Computed values

B2NP in P3m1, (11-20) surface, 5.8 Å film by DFT-PBE -> electron affinity 4.4 eV
HfZrTiS6 in R3, atomically thin sheet, 2 layers by rev-vdW-DF2 -> electron affinity 5.7 eV
ordered AgAl0.5Ga0.5AsI (100) surface in C2, 15.3 Å film by HSE06@PBE -> electron affinity 4.1 eV
LiInAsCl (11-20) surface in R3m, 8.4 Å film by SCAN -> electron affinity 3.5 eV
Pb2SeSO6, sheet by DFT-PBEsol (remark: doubtful) -> electron affinity 2.3 eV
Si5C3Ge2 (100) surface in C2, 15.3 Å film by DFT-PBEsol -> electron affinity 4.3 eV
open-framework Si (Si24) in Cmcm, (001) surface, 19.1 Å film, hydrogen-capped by DFT-PBE -> electron affinity 3.9 eV
ordered Cd0.5Hg0.5Te (11-20) surface in P3m1, 4.6 Å film by rSCAN -> electron affinity 3.5 eV